{"compound": "hexagonal Ti4C2AsP(11-20)", "space_group": "P-6m2", "system": "slab thickness = 4.7 Å", "method": "LDA", "WF [eV]": 4.25}
{"compound": "tetragonal RuNb2", "space_group": "I4/mmm", "system": "Va_Ru^0 center, 27-atom supercell, Ru-rich conditions", "method": "SOGGA", "remark": "doubtful: it includes the strain energy of another functional's geometry", "energy of formation [eV]": 2.67}
{"compound": "β-Nb2C", "space_group": "P-31m", "system": "Hf_Nb center, on 1 of 18 sublattice sites", "method": "r²SCAN", "unit cell dimension a [Å]": 5.441, "cell length c [Å]": 4.965, "mean distance between the dopant and its 3 nearest neighbours [Å]": 2.247, "change in average atomic volume [%]": 0.759}
{"compound": "trigonal SnPd3Mg2(10-10)", "space_group": "P-3m1", "system": "slab thickness = 7.8 Å", "method": "PET-OMat-S (machine-learned potential)", "surface formation energy [J m-2]": 1.01}